Relaxed structures from a DFT study of Ge on Sb's site at the Ga core of the 90° Shockley partial in GaSb (F-43m)

They can include metastable forms and reference structures, such as a clean host or a free molecule. Learned potentials proposed many of the starting structures, and made any amorphous part.

The defect in the dipole's cell (Ga288GeSb287, charge +1), relaxed in r2SCAN:
576
Lattice="21.2393 -21.3152 0.0118 23.7565 21.3152 -0.032 0 0 17.3492" pbc="T T T"
Sb 22.128 -18.203 0.013
Ga 24.615 -17.316 0.012
Sb 24.494 -14.656 0.008
Sb 16.973 -14.635 0.01
Ga 19.483 -13.748 0.013
Sb 11.882 -11.092 0.021
Sb 19.443 -11.086 0.009
Sb 26.918 -11.088 0.001
Ga 21.953 -10.207 0.006
Sb 29.425 -7.572 -0.004
Sb 21.984 -7.546 0.007
Ga 24.492 -6.66 0.002
Ga 31.916 -6.71 0.017
Ga 9.313 -6.612 0.016
Ga 16.984 -6.644 0
Sb 31.965 -4.058 0.016
Sb 24.611 -3.997 0.002
Sb 9.221 -3.943 0.016
Ga 4.155 -3.089 0.018
Ga 19.655 -3.108 0
Ga 27.121 -3.101 -0.006
Sb 20.008 -0.459 0
Ga 1.236 0.456 0.03
Sb 22.856 3.105 -0.003
Sb 38.352 3.063 0.004
Sb 15.512 3.226 -0.001
Ga 25.38 4.012 -0.005
Ga 40.849 4.021 -0.011
Ga 17.99 4.051 -0.001
Sb 33.098 6.607 0.023
Sb 18.065 6.685 0.006
Sb 25.502 6.672 -0.002
Ga 35.628 7.527 -0.006
Ga 20.55 7.564 -0.002
Ga 28.025 7.552 0.001
Sb 13.113 10.162 -0.015
Sb 20.575 10.212 0.003
Sb 28.067 10.219 -0.001
Ga 15.6 11.032 0.026
Ga 23.063 11.112 -0.007
Ga 30.585 11.106 0.012
Sb 23.027 13.77 -0.01
Sb 30.561 13.78 -0.005
Ga 18.051 14.567 -0.015
Ga 25.521 14.664 -0.012
Sb 25.413 17.325 -0.019
Ga 20.402 18.181 -0.018
Sb 3.78 -0.433 0.095
Ga 8.584 0.652 0.083
Ga 33.075 3.912 0.068
Sb 15.578 13.671 0.067
Ga 34.464 -3.265 0.188
Ga 14.934 0.665 0.328
Sb 34.986 -0.685 0.695
Ga 12.636 0.665 1.339
Sb 37.625 -0.66 1.917
Sb 13.227 -3.852 2.005
Sb 11.85 3.156 2
Ga 7.137 3.992 1.975
Sb 28.186 -14.67 2.144
Sb 30.622 -11.114 2.147
Ga 13.175 -6.543 2.095
Ga 15.855 -3.046 2.142
Sb 31.104 -0.501 2.119
Sb 23.728 -0.444 2.149
Ga 26.279 0.46 2.091
Ga 42.514 0.474 2.137
Ga 14.272 4.135 2.127
Ga 9.406 7.57 2.093
Sb 21.652 17.292 2.15
Ga 24.124 18.198 2.147
Sb 18.391 -18.191 2.177
Ga 20.884 -17.291 2.18
Sb 20.752 -14.639 2.177
Ga 15.657 -13.791 2.179
Ga 23.249 -13.758 2.169
Sb 15.651 -11.103 2.171
Sb 23.2 -11.102 2.171
Ga 33.121 -10.299 2.161
Ga 10.624 -10.157 2.193
Ga 18.175 -10.207 2.18
Ga 25.691 -10.21 2.171
Sb 33.11 -7.671 2.165
Sb 25.714 -7.556 2.17
Sb 10.637 -7.459 2.181
Sb 18.212 -7.533 2.186
Ga 20.74 -6.659 2.177
Ga 28.208 -6.68 2.162
Sb 5.466 -3.95 2.192
Sb 20.865 -3.994 2.183
Sb 28.302 -4.022 2.162
Ga 38.002 -3.276 2.167
Ga 30.796 -3.161 2.187
Ga 23.392 -3.096 2.167
Ga 7.978 -2.993 2.217
Sb 16.4 -0.429 2.24
Ga 18.895 0.449 2.198
Ga 5.096 0.477 2.244
Sb 4.643 3.121 2.161
Sb 19.147 3.104 2.171
Sb 26.638 3.108 2.151
Ga 36.936 3.862 2.166
Ga 21.644 4.001 2.168
Ga 29.208 3.969 2.159
Sb 29.297 6.646 2.162
Sb 36.885 6.572 2.156
Sb 14.343 6.746 2.171
Sb 21.764 6.658 2.167
Ga 31.841 7.51 2.204
Ga 16.843 7.551 2.176
Ga 24.263 7.564 2.166
Sb 16.849 10.185 2.19
Sb 24.307 10.226 2.166
Sb 31.87 10.207 2.178
Ga 19.329 11.083 2.171
Ga 26.813 11.122 2.165
Sb 19.29 13.731 2.169
Sb 26.794 13.789 2.16
Ga 21.766 14.637 2.16
Ga 29.304 14.695 2.167
Sb 23.779 20.858 2.155
Ga 35.585 -6.822 2.275
Sb 34.289 3.01 2.29
Sb 35.558 -4.19 2.375
Sb 7.691 -0.329 2.383
Ga 33.549 0.443 2.611
Sb 12.665 -0.375 3.872
Ga 12.076 -2.971 4.229
Sb 41.228 -0.463 4.243
Ga 29.872 0.446 4.239
Ga 38.653 0.453 4.199
Ga 10.673 4.081 4.218
Sb 22.142 -18.197 4.344
Ga 24.628 -17.303 4.333
Sb 24.482 -14.655 4.341
Sb 16.97 -14.648 4.342
Ga 19.482 -13.759 4.342
Ga 26.97 -13.785 4.319
Sb 19.446 -11.098 4.342
Sb 26.906 -11.135 4.333
Ga 29.387 -10.264 4.32
Ga 14.394 -10.155 4.329
Ga 21.955 -10.217 4.339
Sb 21.988 -7.557 4.338
Sb 29.379 -7.629 4.33
Sb 14.412 -7.461 4.303
Ga 31.879 -6.857 4.333
Ga 24.491 -6.66 4.336
Sb 31.88 -4.239 4.33
Sb 24.609 -4.002 4.331
Ga 4.124 -3.108 4.348
Ga 19.621 -3.085 4.347
Ga 27.113 -3.111 4.327
Sb 27.384 -0.455 4.3
Sb 3.764 -0.449 4.345
Ga 1.254 0.466 4.324
Sb 15.429 3.1 4.274
Sb 22.869 3.105 4.332
Sb 38.321 3.098 4.319
Sb 8.187 3.228 4.287
Ga 17.918 3.981 4.332
Ga 25.395 4.007 4.322
Ga 40.845 4.008 4.306
Sb 18.034 6.635 4.343
Sb 10.645 6.717 4.251
Sb 25.516 6.673 4.328
Ga 20.524 7.531 4.334
Ga 35.629 7.511 4.335
Ga 13.12 7.586 4.338
Ga 28.039 7.565 4.326
Sb 13.112 10.21 4.342
Sb 20.561 10.184 4.334
Sb 28.09 10.24 4.328
Ga 23.048 11.095 4.334
Ga 30.613 11.15 4.337
Sb 23.014 13.753 4.33
Sb 30.624 13.84 4.328
Ga 18.052 14.592 4.347
Ga 25.507 14.647 4.326
Sb 25.39 17.306 4.317
Ga 20.408 18.2 4.313
Sb 11.883 -11.103 4.354
Ga 16.959 -6.607 4.352
Ga 9.39 -6.49 4.356
Sb 39.216 -4.075 4.361
Sb 17.047 -3.935 4.361
Sb 9.412 -3.777 4.353
Sb 19.985 -0.438 4.417
Ga 15.149 0.43 4.392
Ga 22.537 0.453 4.355
Sb 30.436 3.063 4.356
Sb 33.092 6.597 4.405
Ga 15.615 11.023 4.368
Sb 15.6 13.652 4.406
Ga 34.289 -3.293 4.541
Ga 33.058 3.9 4.465
Ga 8.772 0.669 4.669
Sb 33.802 -0.698 5.065
Ga 11.056 0.644 5.687
Sb 31.148 -0.674 6.26
Sb 37.667 -0.506 6.432
Ga 42.494 0.46 6.416
Sb 11.819 3.131 6.375
Ga 9.428 7.562 6.441
Sb 18.367 -18.201 6.51
Ga 20.868 -17.304 6.512
Sb 20.74 -14.649 6.516
Sb 28.184 -14.619 6.518
Ga 23.237 -13.768 6.512
Ga 15.704 -13.74 6.51
Sb 15.674 -11.069 6.495
Sb 23.189 -11.112 6.512
Sb 30.628 -11.113 6.488
Ga 33.115 -10.261 6.522
Ga 10.624 -10.164 6.522
Ga 18.196 -10.195 6.508
Ga 25.681 -10.228 6.499
Sb 25.696 -7.576 6.505
Sb 33.107 -7.633 6.53
Sb 10.635 -7.467 6.521
Sb 18.23 -7.533 6.503
Ga 20.754 -6.658 6.505
Ga 28.189 -6.718 6.501
Ga 13.171 -6.552 6.493
Sb 28.252 -4.073 6.503
Sb 5.432 -3.993 6.509
Sb 20.879 -3.999 6.501
Sb 13.218 -3.86 6.481
Ga 30.741 -3.276 6.479
Ga 37.961 -3.172 6.509
Ga 23.405 -3.102 6.503
Ga 7.932 -3.041 6.505
Sb 23.75 -0.453 6.513
Ga 26.258 0.477 6.491
Sb 4.598 3.12 6.506
Sb 19.123 3.09 6.506
Sb 26.618 3.121 6.502
Ga 14.302 3.998 6.464
Ga 21.634 3.986 6.496
Ga 29.168 4.006 6.495
Ga 37.042 3.991 6.526
Ga 7.055 4.061 6.502
Sb 14.326 6.647 6.487
Sb 21.757 6.648 6.503
Sb 29.281 6.671 6.505
Sb 36.951 6.66 6.502
Ga 16.813 7.52 6.512
Ga 24.26 7.548 6.497
Ga 31.818 7.548 6.541
Sb 16.841 10.162 6.533
Sb 24.302 10.21 6.499
Sb 31.861 10.23 6.515
Ga 19.325 11.055 6.504
Ga 26.808 11.1 6.497
Sb 19.299 13.702 6.5
Sb 26.779 13.765 6.493
Ga 21.764 14.644 6.496
Ga 29.286 14.66 6.49
Sb 21.657 17.304 6.486
Ga 24.13 18.21 6.486
Sb 23.802 20.873 6.46
Ga 35.594 -6.809 6.58
Sb 35.566 -4.177 6.648
Ga 15.812 -3.008 6.553
Sb 7.338 -0.426 6.611
Ga 18.675 0.449 6.579
Ga 4.858 0.46 6.553
Sb 34.522 3.063 6.635
Sb 16.073 -0.35 6.734
Ga 35.239 0.489 6.944
Sb 11.063 -0.412 8.204
Ga 30.136 0.449 8.542
Sb 14.445 -7.512 8.64
Ga 11.72 -3.004 8.553
Sb 27.55 -0.458 8.593
Sb 41.389 -0.465 8.624
Ga 38.905 0.436 8.551
Sb 30.473 3.093 8.635
Ga 10.689 4.079 8.56
Sb 10.642 6.707 8.614
Sb 22.124 -18.203 8.686
Ga 24.604 -17.306 8.686
Sb 24.487 -14.65 8.683
Sb 16.974 -14.634 8.685
Ga 19.484 -13.748 8.687
Ga 26.958 -13.724 8.676
Sb 11.881 -11.091 8.695
Sb 19.444 -11.086 8.684
Sb 26.918 -11.082 8.675
Ga 14.405 -10.19 8.669
Ga 21.954 -10.206 8.681
Ga 29.411 -10.219 8.658
Sb 29.426 -7.572 8.671
Sb 21.984 -7.546 8.681
Ga 24.493 -6.662 8.678
Ga 31.916 -6.709 8.691
Ga 9.308 -6.616 8.69
Ga 16.984 -6.645 8.675
Sb 31.965 -4.057 8.69
Sb 39.208 -4.103 8.653
Sb 9.216 -3.95 8.691
Sb 17.105 -3.984 8.669
Sb 24.611 -3.999 8.677
Ga 4.152 -3.099 8.691
Ga 19.656 -3.108 8.675
Ga 27.121 -3.101 8.668
Sb 20.009 -0.46 8.674
Ga 1.23 0.455 8.704
Ga 22.522 0.457 8.656
Sb 8.264 3.11 8.658
Sb 22.853 3.105 8.671
Sb 38.355 3.064 8.679
Sb 15.517 3.228 8.676
Ga 33.074 3.912 8.743
Ga 25.378 4.011 8.669
Ga 40.852 4.021 8.663
Ga 17.994 4.052 8.675
Sb 33.098 6.607 8.697
Sb 18.065 6.685 8.681
Sb 25.5 6.67 8.673
Ga 13.13 7.545 8.652
Ga 35.628 7.528 8.668
Ga 20.549 7.564 8.673
Ga 28.023 7.55 8.676
Sb 13.121 10.174 8.66
Sb 20.575 10.211 8.677
Sb 28.064 10.216 8.673
Ga 15.606 11.039 8.701
Ga 23.062 11.11 8.668
Ga 30.582 11.102 8.686
Sb 15.582 13.677 8.741
Sb 23.024 13.767 8.665
Sb 30.558 13.774 8.67
Ga 18.054 14.571 8.659
Ga 25.518 14.66 8.663
Sb 25.41 17.32 8.655
Ga 20.403 18.183 8.657
Sb 3.771 -0.443 8.768
Ga 8.595 0.436 8.754
Ga 34.465 -3.264 8.862
Ga 14.949 0.667 9.008
Sb 34.987 -0.684 9.37
Ga 12.658 0.66 10.009
Sb 37.627 -0.659 10.591
Sb 13.23 -3.857 10.68
Sb 11.874 3.147 10.702
Sb 28.185 -14.627 10.831
Ga 23.247 -13.756 10.85
Sb 15.651 -11.103 10.847
Sb 23.2 -11.1 10.846
Sb 30.624 -11.109 10.825
Ga 33.124 -10.296 10.837
Sb 33.111 -7.668 10.84
Sb 25.715 -7.558 10.846
Ga 28.208 -6.68 10.837
Ga 13.175 -6.546 10.77
Sb 28.302 -4.022 10.837
Ga 38.003 -3.275 10.841
Ga 23.393 -3.096 10.841
Ga 15.858 -3.047 10.816
Sb 31.104 -0.501 10.794
Sb 23.728 -0.445 10.823
Ga 26.279 0.459 10.765
Ga 42.516 0.475 10.813
Sb 4.599 3.105 10.846
Sb 19.146 3.103 10.849
Sb 26.637 3.107 10.825
Ga 36.937 3.863 10.84
Ga 21.643 4 10.843
Ga 29.208 3.969 10.833
Ga 7.044 4.05 10.811
Ga 14.289 4.138 10.811
Sb 29.296 6.645 10.837
Sb 36.885 6.572 10.83
Sb 14.346 6.749 10.848
Sb 21.763 6.657 10.843
Ga 9.419 7.575 10.785
Ga 24.261 7.562 10.841
Sb 24.305 10.224 10.841
Ga 19.329 11.084 10.846
Ga 26.81 11.118 10.839
Sb 19.29 13.732 10.844
Sb 26.789 13.783 10.835
Ga 21.766 14.637 10.835
Ga 29.299 14.686 10.841
Sb 21.653 17.292 10.824
Ga 24.124 18.198 10.822
Sb 23.78 20.857 10.833
Sb 18.394 -18.19 10.854
Ga 20.888 -17.29 10.859
Sb 20.752 -14.639 10.852
Ga 15.657 -13.791 10.854
Ga 10.623 -10.157 10.868
Ga 18.176 -10.207 10.855
Ga 25.692 -10.213 10.852
Sb 10.636 -7.459 10.855
Sb 18.212 -7.534 10.861
Ga 35.586 -6.821 10.95
Ga 20.74 -6.659 10.852
Sb 5.458 -3.963 10.869
Sb 20.866 -3.995 10.858
Ga 30.796 -3.16 10.862
Ga 7.968 -3.019 10.903
Sb 16.409 -0.431 10.917
Ga 18.901 0.447 10.874
Ga 5.08 0.462 10.918
Ga 31.841 7.509 10.879
Ga 16.844 7.554 10.852
Sb 16.851 10.187 10.865
Sb 31.869 10.206 10.853
Sb 35.559 -4.189 11.05
Sb 34.29 3.01 10.965
Sb 7.667 -0.357 11.085
Ga 33.549 0.444 11.286
Sb 12.664 -0.373 12.546
Ga 12.074 -2.971 12.899
Sb 41.228 -0.464 12.918
Ga 29.872 0.446 12.914
Ga 38.653 0.453 12.874
Ga 10.666 4.079 12.909
Sb 10.645 6.716 12.943
Sb 22.14 -18.199 13.028
Ga 24.625 -17.303 13.037
Sb 24.481 -14.655 13.019
Sb 16.97 -14.648 13.017
Ga 19.482 -13.759 13.019
Ga 26.971 -13.789 13.031
Sb 11.882 -11.103 13.029
Sb 19.446 -11.098 13.017
Sb 26.906 -11.137 13.016
Ga 29.386 -10.263 13
Ga 14.394 -10.154 13.005
Ga 21.955 -10.217 13.015
Sb 21.988 -7.557 13.013
Sb 29.379 -7.628 13.005
Sb 14.411 -7.46 12.979
Ga 31.879 -6.858 13.009
Ga 24.491 -6.661 13.011
Ga 16.959 -6.608 13.027
Ga 9.39 -6.491 13.033
Sb 31.88 -4.239 13.006
Sb 39.216 -4.075 13.036
Sb 24.609 -4.003 13.006
Sb 17.048 -3.935 13.036
Sb 9.412 -3.778 13.037
Ga 4.123 -3.11 13.027
Ga 19.621 -3.086 13.022
Ga 27.113 -3.11 13.002
Sb 3.765 -0.451 13.029
Sb 27.384 -0.454 12.975
Ga 1.255 0.465 13.004
Ga 22.539 0.453 13.03
Sb 15.431 3.099 12.96
Sb 22.87 3.105 13.007
Sb 30.436 3.063 13.03
Sb 38.322 3.097 12.994
Sb 8.182 3.231 13.035
Ga 17.919 3.982 13.012
Ga 25.396 4.007 12.997
Ga 40.846 4.008 12.981
Sb 18.034 6.636 13.019
Sb 25.517 6.673 13.003
Ga 20.524 7.531 13.01
Ga 35.629 7.511 13.009
Ga 13.12 7.584 13.016
Ga 28.04 7.565 13.001
Sb 13.112 10.21 13.018
Sb 20.56 10.184 13.01
Sb 28.09 10.24 13.002
Ga 15.615 11.023 13.042
Ga 23.048 11.094 13.009
Ga 30.613 11.15 13.012
Sb 23.014 13.753 13.005
Sb 30.624 13.84 13.003
Ga 18.052 14.591 13.022
Ga 25.506 14.647 13.001
Sb 25.39 17.305 12.993
Ga 20.409 18.2 12.988
Sb 19.989 -0.439 13.094
Ga 15.151 0.428 13.064
Ga 33.058 3.9 13.139
Sb 33.092 6.597 13.08
Sb 15.6 13.652 13.081
Ga 34.289 -3.294 13.216
Ga 8.771 0.666 13.35
Sb 33.801 -0.699 13.74
Ga 11.059 0.647 14.367
Sb 31.148 -0.674 14.935
Sb 37.665 -0.507 15.106
Ga 42.493 0.458 15.092
Sb 11.799 3.134 15.075
Ga 14.286 3.994 15.144
Ga 9.417 7.554 15.136
Sb 23.802 20.873 15.137
Sb 18.365 -18.202 15.187
Ga 20.865 -17.305 15.193
Sb 28.187 -14.67 15.206
Sb 20.74 -14.649 15.192
Ga 23.239 -13.771 15.193
Ga 15.704 -13.74 15.185
Sb 15.674 -11.069 15.17
Sb 23.189 -11.113 15.187
Sb 30.625 -11.119 15.165
Ga 33.111 -10.266 15.199
Ga 10.625 -10.164 15.197
Ga 18.195 -10.196 15.183
Ga 25.681 -10.227 15.179
Sb 25.695 -7.576 15.181
Sb 33.106 -7.637 15.206
Sb 10.637 -7.466 15.196
Sb 18.23 -7.533 15.178
Ga 20.754 -6.658 15.18
Ga 28.189 -6.718 15.176
Ga 13.17 -6.545 15.169
Sb 28.252 -4.072 15.178
Sb 5.439 -3.98 15.186
Sb 20.878 -3.999 15.176
Sb 13.216 -3.85 15.156
Ga 30.741 -3.276 15.154
Ga 37.96 -3.173 15.183
Ga 23.405 -3.102 15.177
Ga 7.939 -3.014 15.19
Ga 15.812 -3.007 15.227
Sb 23.751 -0.452 15.188
Ga 4.871 0.474 15.229
Ga 26.259 0.477 15.166
Sb 4.632 3.131 15.19
Sb 19.126 3.092 15.182
Sb 26.619 3.122 15.177
Ga 21.637 3.987 15.171
Ga 29.169 4.007 15.169
Ga 37.041 3.991 15.2
Sb 14.323 6.643 15.164
Sb 21.759 6.65 15.178
Sb 29.282 6.672 15.179
Sb 36.95 6.66 15.177
Ga 16.811 7.518 15.188
Ga 24.262 7.549 15.171
Ga 31.819 7.548 15.216
Sb 16.839 10.16 15.209
Sb 24.304 10.213 15.174
Sb 31.862 10.231 15.189
Ga 19.324 11.055 15.179
Ga 26.811 11.104 15.172
Sb 19.298 13.702 15.175
Sb 26.783 13.771 15.168
Ga 21.764 14.643 15.171
Ga 29.291 14.669 15.166
Sb 21.657 17.304 15.161
Ga 24.131 18.21 15.161
Ga 35.593 -6.811 15.255
Sb 35.565 -4.179 15.323
Sb 7.358 -0.398 15.326
Ga 18.675 0.45 15.254
Sb 34.521 3.062 15.309
Ga 7.143 3.993 15.347
Sb 16.072 -0.349 15.409
Ga 35.238 0.488 15.619
Sb 11.012 -0.393 16.895
Ga 11.722 -2.979 17.229
Ga 30.137 0.449 17.217
Ga 38.903 0.435 17.225
Ga 10.534 4.015 17.233
Ga 26.972 -13.732 17.349
Ga 14.405 -10.189 17.343
Ga 29.409 -10.22 17.332
Sb 14.445 -7.51 17.314
Sb 39.205 -4.106 17.328
Sb 17.104 -3.983 17.344
Sb 27.551 -0.458 17.268
Sb 41.386 -0.467 17.298
Ga 22.522 0.457 17.332
Ge 8.271 3.123 17.338
Sb 30.474 3.093 17.31
Sb 10.63 6.662 17.292
Ga 13.112 7.528 17.327
